monoclinic Bi2CoSnO6 (space group P2_1/c, monoclinic) by r2SCAN+U+rVV10 -> formation energy -1.50 eV per atom
ilmenite-type MnVO3 (space group P-1, triclinic) by r2SCAN+U -> formation energy -2.33 eV per atom